{"compound": "FePtMn3Ni3", "space_group": "Pm", "method": "DFT (PBEsol)", "remark": "doubtful: the cells may differ in a second way, such as a distortion that only some of them made, so their differences needn't come from the stated change", "density of electronic states g(E) within roughly 0.4 eV on either side of the Fermi level [states/eV per atom]": 1.213, "spin polarization ratio near the Fermi energy [%]": 14.30, "maximum spin magnetic moment on a single atom [μ_B]": 2.984}
{"compound": "ordered Sn0.25Ge0.75SSe", "space_group": "P222", "method": "r²SCAN+D3(BJ)", "theoretical bandgap [eV]": 1.5}
{"compound": "P", "space_group": "P-3m1", "system": "sheet, 3 layers", "method": "rev-vdW-DF2", "energy of cleavage [J m-2]": 0.3}
{"compound": "Ca2MgIn6", "space_group": "P-3m1", "system": "(11-20) surface, 9.6 Å film", "method": "DFT (PBEsol)", "density of electronic states g(E) within roughly 0.2 eV on either side of the Fermi level [states/eV per atom]": 0.588}
{"compound": "BaTaSe3", "space_group": "P63/mmc", "system": "(10-10) surface, 18.4 Å film", "method": "DFT (r2SCAN)", "work function Φ [eV]": 3.2}
{"compound": "Zr2CrN3", "space_group": "Immm", "system": "(010) facet, 9.0 Å film", "method": "DFT-LDA", "remark": "doubtful", "spin polarization ratio near the Fermi energy [%]": -23.36}
{"compound": "Ir4Pt5", "space_group": "I4/mmm", "method": "DFT (PBEsol)", "density of electronic states g(E) within roughly 0.2 eV on either side of the Fermi level [states/eV per atom]": 1.541}
{"compound": "chalcopyrite MgGeP2", "system": "Ni substitutional on Ge, 1 in 8", "method": "DFT-LDA", "theoretical largest spacing between adjacent energy levels near the Fermi level [eV]": 0.781, "theoretical energy gap between occupied and unoccupied states [eV]": 0.000, "lab value": "undoped MgGeP2 (sphalerite, F-43m): band gap = 2.0 eV"}
{"compound": "Zr3Ga7", "space_group": "C2/m", "method": "PET-OMat-S (machine-learned potential)", "lowest optical phonon frequency at Γ (imaginary shown as negative) [cm⁻¹]": 72.07}
{"compound": "Fe2Pd3Au", "space_group": "P4/mmm", "method": "EAM (force field)", "elastic stiffness constant C44 [GPa]": 74.41, "Poisson's ratio (Hill)": 0.381, "longitudinal acoustic velocity (polycrystalline average) [km/s]": 4.321, "v_t (polycrystal) [km/s]": 1.898, "Debye temperature from elastic constants [K]": 263.9}
{"compound": "TiRhCo2", "space_group": "P4/mmm", "system": "Fe substitutional on Rh, 1 in 8", "method": "DFT (r2SCAN)", "remark": "doubtful: the cells may be in different spin or electronic states, so their differences needn't come from the stated change", "density of electronic states g(E) within roughly 0.4 eV on either side of the Fermi level [states/eV per atom]": 0.657, "net spin magnetization integrated over the cell [μ_B]": 23.37}
{"compound": "NbPd2", "space_group": "Immm", "system": "Zr substitutional on Nb, 1 in 9", "method": "vdW-DF3-opt1", "density of electronic states g(E) within roughly 0.4 eV on either side of the Fermi level [states/eV per atom]": 0.646}
{"compound": "Sr2Rh4GeSb3", "space_group": "P-4m2", "system": "neutral Rh-site vacancy (site 1 of 3), 30-atom cell, from the pure elements", "method": "DFT (r2SCAN)", "formation enthalpy [eV]": 1.0}
{"compound": "MgScIr2Ga2", "space_group": "P-3m1", "method": "HSE12", "density of electronic states g(E) within roughly 0.2 eV on either side of the Fermi level [states/eV per atom]": 0.167}
{"compound": "Ta3CrAl2C2", "space_group": "P3m1", "method": "BEEF-vdW", "density of electronic states g(E) within roughly 0.4 eV on either side of the Fermi level [states/eV per atom]": 0.470}
{"compound": "YPd4Sb2", "space_group": "P4_2/mnm", "system": "neutral Sb-site vacancy, 28-atom cell, from the pure elements", "method": "DFT (PBEsol)", "formation enthalpy [eV]": 2.1}
{"compound": "ordered SnPtS2.5Se1.5", "space_group": "Pm", "system": "P substitutional on S (site 2 of 5), 1 in 10", "method": "r²SCAN+D3(BJ)-ATM", "ΔE_sub [eV]": 1.7}
{"compound": "Ni3CuSn3", "space_group": "Cm", "system": "(010) facet, 10.1 Å film", "method": "MACE-MPA-0 (machine-learned potential)", "γ_surf [J m-2]": 0.9}
{"compound": "Cu3Al", "space_group": "P63/mmc", "method": "DFT (r2SCAN)", "density of electronic states g(E) within roughly 0.4 eV on either side of the Fermi level [states/eV per atom]": 0.292}
{"compound": "ordered Si0.5Sn0.5", "space_group": "P-3m1", "system": "(10-10) facet, 7.3 Å film, hydrogen-capped", "method": "DFT (PBEsol)", "surface formation energy with respect to the bulk and H2 molecules [J m-2]": 0.277}
{"compound": "RbCaCl3", "space_group": "P4/mbm", "system": "(101) facet, 8.7 Å film", "method": "mTASK", "remark": "doubtful", "theoretical bandgap [eV]": 7.7}
{"compound": "CaAg2Ge2", "space_group": "I4/mmm", "system": "neutral Ag vacancy, 25-atom cell", "method": "DFT (r2SCAN)", "mean outward displacement of first-shell atoms from the defect site [angstrom]": -0.102, "largest host-atom relaxation distance [angstrom]": 0.105}
{"compound": "BaYCo4P4", "space_group": "P4/mmm", "system": "neutral N interstitial, 40-atom cell, from the pure elements", "method": "DFT (r2SCAN)", "remark": "doubtful: the cells may be in different spin or electronic states, so their differences needn't come from the stated change", "formation enthalpy [eV]": -0.7}
{"compound": "Fe2PdNi6", "space_group": "C2/m", "system": "(001) facet, 14.3 Å film", "method": "DFT (PBEsol)", "⟨d_NN⟩ [angstrom]": 2.421, "separation of the film's two opposite outermost atomic planes [angstrom]": 13.28, "shortest interatomic distance [angstrom]": 2.352}